First-principles data

Formula & Symmetry & Functional & Computed gap between filled and empty bands at the mesh's k-points, which can be wider than the band gap (0 if under 0.1 eV) [eV] \\
\hline
Mn2TiVO6 & P-1 & PBE+U & 0.86 \\
NaCdNi₂F₇ & Imma & r²SCAN & 2.47 \\
LiMnTaO₄ & P4₃22 & PBE+U & 3.51 \\
LiV₈O₁₃ & P1 & PBE+U & 1.14 \\
ordered Rb₀.₅K₀.₅CoF₄ & Pmmn & PBE+U & 2.26 \\
Tl2Hf2MnF14 & C2/m & r²SCAN & 0.15 \\
KMn₄SbO₇ & Cmc2₁ & PBE+U & 0.61 \\
KMn₂As₂O₈ & R3̄ & r²SCAN & 0.00 \\
Sr₂In₃MnO₈ & P2₁ & r²SCAN & 0.96 \\
TaV₂O₆ & P4₂nm & r²SCAN & 0.00 \\
RbScCo₂F₁₀ & Pmma & PBE+U & 2.01 \\
Cs₅KFe₂O₅ & Cm & PBE+U & 1.78 \\
NaGeVO₄ & Pnma & r²SCAN & 0.91 \\
CsMnF₅ & Pmc2₁ & PBE+U & 2.30 \\
Tl₂AuNiBi₂ & Pna2₁ & GGA-PBE & 0.00 \\
RbPtCrF7 & Cmcm & r²SCAN & 0.75 \\